Computed values

## self-trapped hole center in a-InGaZnO4 (peroxide configuration, q = +2), on atoms within a few Å of an O site at the top of the valence band, originally bonded to Zn at 1.97 Å, Ga at 1.99 Å, In at 2.13 Å, Zn at 2.16 Å
r2SCAN results
remark: a learned potential made the glass; not checked against measurements, and a related check on crystals missed; a single hole may be bound too weakly; one site in one model; the holes would rather be in the valence band
effective correlation energy U: -0.47 eV

## CH3CH2CHC(ads) → CH2CH2CHC(ads) + H(ads) on the Ir(211) surface
rev-vdW-DF2 results
C-H distance in the transition state (breaking bond): 1.52 Å
magnitude of the transition state's imaginary frequency (rigid slab): 861 cm-1
net Bader charge on the adsorbate in the transition state: -0.28 e
zero-point correction to the forward barrier: -0.11 eV

## α-cristobalite SiO2(101) with 4.9 single silanols per nm², band of the O-H stretch of OH bonded to Si (2 modes per cell) at the reacting site before the step O-H* + Mo(NtBu)2(NMe2)2 → O-Mo(NtBu)2(NMe2)* + HNMe2, 1.6 nm² cell
rev-vdW-DF2 results
mean length of the stretching bonds: 0.976 Å

## Mg-Ti co-doped wurtzite AlN with 16.7% Mg and 16.7% Ti on the cation sites, (0001) film, +2% epitaxial strain, one Al32Mg8Ti8N48 SQS supercell, single-domain state
PBEsol results
remark: the same calculation in r2SCAN+rVV10 missed its lab check
piezoelectric constant d33,f of a clamped film (along its normal): 16.53 pm/V